First-principles data

[r²SCAN] MgCaB₁₂ [P4/mmm, #123]: calculated minimum direct band gap = 0.31 eV
[HSE] MnSrN₂ [P2₁/c, #14]: calculated minimum direct band gap = 1.24 eV
[r²SCAN] AgPdS₂O₈ [P1̄, #2]: calculated minimum direct band gap = 1.00 eV
[HSE] P₃N₃Cl₃F₃ [Cmc2₁, #36]: calculated minimum direct band gap = 7.04 eV, calculated band-gap energy (incl. SOC) = 6.94 eV
[HSE] Ti₅Mn₃O₁₆ [Cm, #8]: calculated minimum direct band gap = 3.53 eV
[GW (G0W0@HSE06)] lead disulfide (PbS₂) [I4/mcm, #140]: calculated minimum direct band gap = 1.63 eV, Z_VBM = 0.78, quasi-particle pole strength at the conduction band bottom = 0.80
[HSE] La2CoMnO6 [R-3]: calculated minimum direct band gap = 3.01 eV
[HSE] GaCsGeO₄ [P6₃, #173]: calculated minimum direct band gap = 5.24 eV, calculated band-gap energy (incl. SOC) = 5.18 eV
[r2SCAN+U+rVV10] MnRbICl₂ [P2₁/m, #11]: calculated minimum direct band gap = 4.47 eV, calculated band-gap energy (incl. SOC) = 4.25 eV
[HSE] Fr₂ZnFeC₆N₆ [Fm3̄m, #225]: calculated minimum direct band gap = 6.03 eV, calculated band-gap energy (incl. SOC) = 5.69 eV, calculated spin-orbit-corrected direct band-gap energy = 6.00 eV
[HSE] CsCr(AsO4)2 [C2/m]: calculated minimum direct band gap = 1.33 eV
[r2SCAN+rVV10] Ba₂LiAsO [P2₁/m, #11]: calculated minimum direct band gap = 1.20 eV
[HSE] Tl₂TeI₂Cl₄ [I4/m, #87]: calculated minimum direct band gap = 2.79 eV, calculated band-gap energy (incl. SOC) = 2.26 eV, calculated spin-orbit-corrected direct band-gap energy = 2.59 eV
[HSE] NpPb₃Li₂S₆ [C2/m, #12]: calculated minimum direct band gap = 2.07 eV
[HSE] Re₂CdBa₃O₉ [P3̄m1, #164]: calculated minimum direct band gap = 1.27 eV
[r2SCAN+rVV10] Ac₂PrNa₃Te₆ [C2/m, #12] (remark: 4f levels left out): calculated minimum direct band gap = 1.85 eV, calculated band-gap energy (incl. SOC) = 1.49 eV, calculated spin-orbit-corrected direct band-gap energy = 1.63 eV